Simulation summary

- Si2N2O [Cmc21], N on O's site, net spin 1 μB at charge 0 and 0 μB at charge -1: r²SCAN (remark: such values missed their lab check) emission FWHM at 0 K for electron capture in charge state 0 0.64 eV
- HfZrO4 [Pc], Au_Hf, total spin moment of 1 μB in the 0 charge state and 0 μB in the -1 charge state: DD-r2SCAN (remark: the host also self-traps holes; such values missed their lab check) free-to-bound emission linewidth at 0 K (hole capture in charge state -1) 0.47 eV
- β-Ga2O3 [C2/m], Li on Ga's site next to interstitial H, on the Ga site with 4 O neighbours at a mean 1.84 Å, net spin 2 μB at charge +1 and 1 μB at charge 0: DD-r2SCAN (remark: such values missed their lab check) emission FWHM at 0 K for electron capture in charge state +1 0.63 eV
- 4H-SiC, (C_i + P_C) complex, at the h site of C, total magnetic moment 0 μ_B for q = +1 and 1 μ_B for q = 0: HSE (remark: may be a broken-symmetry spin state; it has rearranged away from the named sites; such values missed their lab check) free-to-bound emission linewidth at 0 K (hole capture in charge state 0) 0.33 eV
- C [Fd-3m], (V_C + Sn_C) complex, total spin moment of 1 μB in the +1 charge state and 2 μB in the 0 charge state: DD-r2SCAN (remark: such values missed their lab check) emission FWHM at 0 K for electron capture in charge state +1 0.18 eV, free-to-bound emission linewidth at 0 K (hole capture in charge state 0) 0.18 eV
- wurtzite GaN [P63mc], As on N's site next to As on N's site, net spin 1 μB at charge +1 and 0 μB at charge 0: HSE (remark: such values missed their lab check) emission FWHM at 0 K for electron capture in charge state +1 0.38 eV, free-to-bound emission linewidth at 0 K (hole capture in charge state 0) 0.33 eV
- diamond cubic Si [Fd-3m], interstitial N next to interstitial O, net spin 1 μB at charge 0 and 0 μB at charge -1: DD-r2SCAN (remark: one charge is never the lowest (negative U); such values missed their lab check) free-to-bound emission linewidth at 0 K (hole capture in charge state -1) 0.14 eV
- cubic Y2O3, Ge_Y, at the Y site with 6 O neighbors (average distance 2.28 Å), spin moment 0 μB in the -1 charge state and 1 μB in the -2 charge state, with the -1 charge state in a metastable structure: HSE (remark: one vibration describes it poorly; the host also self-traps holes; such values missed their lab check) free-to-bound emission linewidth at 0 K (hole capture in charge state -2) 0.44 eV